[r2SCAN ΔSCF on r2SCAN+rVV10 geometries] fluorinated cubic In₂O₃(111) (bixbyite structure, θ_F = 10.1 nm⁻²), surface In atom (bonded to 4 F and 2 O; 1.3 Å below the surface's top heavy atom) (remark: its lab check passed, but had no case like this; one of several forms of this termination): In 3d5/2 BE shift from the substrate signal = 1.15 eV, ΔBE_initial(In 3d5/2) vs. substrate peak = 0.68 eV, final-state contribution to the In 3d5/2 core-level shift relative to the substrate peak = 0.47 eV